Computed values

formula; symmetry; theory; net magnetization [μ_B/atom]
Mn2MoO6; Pnma; r2SCAN+U; 0.00
CoRh2; Pnma, #62; DFT-r2SCAN; 1.06